Task: estimate the r²SCAN result for a substitutional Mg impurity in diamond-cubic germanium (space group No. 227) (charge -2).
Answer: diagonal element of the isotropic on-site force-constant matrix of Mg 8.5 eV/Å²

Q: What does optB88-vdW//rev-vdW-DF2 give for ZnI₂ adsorbed on the Cu(111) surface (remark: the same calculation in rev-vdW-DF2 missed its lab check; an adsorbate has partly split; close to its periodic image, so may depend on the cell's size; some starts fell apart, so it may be short-lived)?
A: The adsorption energy ΔE_ads (exothermic negative) is -1.91 eV and the energy of formation from Zn(s), HI(g) and H₂(g) is -3.28 eV.